Computed values

MgZn2Se3 [I-4m2], (100) surface, 4.0 Å film | HSE06 | E_vac − E_VBM 6.64 eV
zirconium tantalum carbide ZrTaC2 [C2/m], (0 1 0) surface plane, d_slab = 6.4 Å | PBEsol | surface formation energy 3.57 J/m2
Ta2TiSiC4 [P3m1], (11-20) surface plane, d_slab = 8.2 Å | HISS | vacuum work function 3.97 eV
Co-Ni-Ag compound Co2NiAg [I4/mmm], Li_Ag defect, 1 out of 9 | PBEsol (remark: doubtful) | total magnetic moment per cell 35.43 Bohr magnetons